Simulation summary

| compound | symmetry | system | method | remark | result |
|---|---|---|---|---|---|
| amorphous SiO2 with one OH group to six Si (modelled as Si36O75H6) | - | one CH4 molecule, at one cell's bottleneck, in a ring of 10 Si and 10 O atoms, centred 0.72 Å from the nearest atom of the undisturbed glass, closest contact H to H 1.77 Å | PBE0-D3(BJ) on r2SCAN+rVV10 geometries | not checked against measurements; the glass is a bond-switching model | ETS − E_gas for permeation (TS: highest point of the easiest path through the glass, gas: free-gas reference state) 2.16 eV; percolation barrier for diffusion through the glass, measured from the deepest site 2.49 eV |
| aqueous [Ru(NH3)(H2O)5]²⁺ | - | octahedral, singlet | ωB97M-V/SMD//B3LYP-D4 with no outer waters | - | Ru partial atomic charge (IAO) 0.90 e; intrinsic atomic orbital charge on the ammonia ligand 0.26 e; average intrinsic atomic orbital (IAO) charge per coordinated water molecule 0.17 e; net atomic charge of the most positive H from IAO population analysis 0.435 e |
| hydroxylated tetragonal SrTiO3(001), SrO-ended, with 3.3 OH that bridge two Sr and 3.3 lattice OH per nm² | - | band of the skeletal bend at OH bonded to two Sr and Ti (mixed with the skeletal bend at OH bonded to two Sr; 3 modes per cell), 1.2 nm² supercell | rev-vdW-DF2 | not checked against measurements; the real surface's full reconstruction is left out; less sure, as it couples to atoms that were held | out-of-plane IR intensity per cell 1.8 km/mol |
| clean Cu₂O(111) | - | ordered monolayer of the amine C8H19N (R-NH2 → RNH2*, R = octyl) | optB88-vdW on rev-vdW-DF2 geometries | this kind of calculation missed its lab check; a non-stoichiometric surface may be more stable; at one density or more, not every molecule is bonded to the surface; at one density or more, includes a rearrangement of the surface | grafting density that minimizes the energy per molecule (candidates 3.23 and 4.84) 3.23 molecules/nm² |
| the reaction CH2N(CH2)NH2* → CH2NCH2* + NH2* on Cu(111) | - | - | RPBE//rev-vdW-DF2 | not checked against measurements | reaction energy with each species adsorbed separately -0.72 eV |
| β-Si3N4 | P63/m | C on Si's site, charge 0, Cs symmetry, local vibrational mode: the 2nd highest of 3, in a phonon gap | DFT (r2SCAN) | its lab check passed, but had no case like this; may lie within the host's longitudinal optical band | harmonic isotopic shift Δν relative to ¹²C on ¹³C labeling of the defect's C atom -7.5 cm-1 |
| amorphous gallium zinc oxide with an atomic Ga:Zn ratio of 2:1 | - | O atom (bonded to 2 Ga and 1 Zn; 3.16 Å from the defect) at an O vacancy holding two H (charge +2; as one H on metal and a hydroxyl; the missing O was bonded to 3 Ga; nearest metals Ga at 1.6 Å, Ga at 2.0 Å, Ga at 2.7 Å, Ga at 3.4 Å and Ga at 3.4 Å) | HSE06 on r2SCAN geometries | such values missed their lab check; a learned potential made the glass; includes a lasting rearrangement of the glass | electric quadrupole coupling constant C_Q of the O-17 nucleus -5.93 MHz |
| a-SiO₂ slab with 4.1 surface OH per nm² | - | reaction OH* + PhPO3H2 → C6H6O3P* + H2O (PhPO3H2 = phenylphosphonic acid), supercell area 1.45 nm², p_gas = 10 Pa | transition-state theory on rev-vdW-DF2//r2SCAN+rVV10 | this method missed its lab check on sticking probabilities; one patch of a glass that a learned potential made; the slab has a lower form | Arrhenius parameter Ea for the rate constant from the adsorbed state at 250 °C 0.76 eV; log10(k/s⁻¹) from the adsorbed state at 250 °C 5.1; log10(k_−1/s⁻¹) for the reverse step at 250 °C 7.4; log10 of the reaction probability per surface collision at 250 °C -0.5 |
| clean α-Al₂O₃(0001) surface | - | N atom (bonded to 2 C and Hf) of intact adsorbed Hf(NEtMe)4, θ = 0.73 nm⁻² | r2SCAN on r2SCAN+rVV10 geometries | - | Bader charge on N in the ground state -1.25 e; Bader charge on N in the core-hole state, including the charge of the hole -1.19 e; increase in the adsorbate's Bader electron population with the core hole (an overestimate of the charge transfer) 0.18 |
| p(2×2)-reconstructed clean Si(100) with buckled dimers | - | one impact of a neutral 15 eV Ar atom, at normal incidence, aiming point 0.1 Å from the highest Si atom, line of incidence 0.10 Å from surface Si and 1.82 Å from Si at a depth of 1.4 Å, substrate at 0 K | PBEsol on r2SCAN geometries | not checked against measurements; one trajectory, not a mean; too near zero to tell its sign | energy of the relaxed post-impact slab and all outgoing species at rest, relative to the initial slab plus the isolated projectile 0.03 eV |
| bilayer HfSe₂ (antiparallel, AbC AcB stacking) | - | 4 GPa out-of-plane compression, bottom-to-top site notation, anions capitalized | optB86b-vdW | not checked against measurements | valence band maximum with respect to the top-surface vacuum level -5.534 eV; conduction band minimum relative to the top vacuum level -5.118 eV |
| Ga + Sn system (two neutral atoms in free space) | - | lowest-energy state found, ratio of the interatomic potential to the unscreened nuclear repulsion | scalar-relativistic r2SCAN | not checked against measurements | screening function at an interatomic distance of 0.7 Å 0.0229; screening function at an interatomic distance of 0.8 Å 0.0161; screening function at an interatomic distance of 0.9 Å 0.0112; screening function at an interatomic distance of 1 Å 0.00770; screening function at an interatomic distance of 1.1 Å 0.00525; screening function at an interatomic distance of 1.2 Å 0.00361 |